{"formula": "Ag2Si2O5", "sg": "P2_1", "xc": "r2SCAN", "ρ [g/cm3]": 4.54, "cohesive energy [eV atom⁻¹]": 5.28}
{"formula": "tetragonal dimolybdenum boride", "xc": "r2SCAN", "ΔEf [eV atom⁻¹]": -0.33, "expt.": "formation enthalpy = -106.8 kJ/mol (tetragonal)"}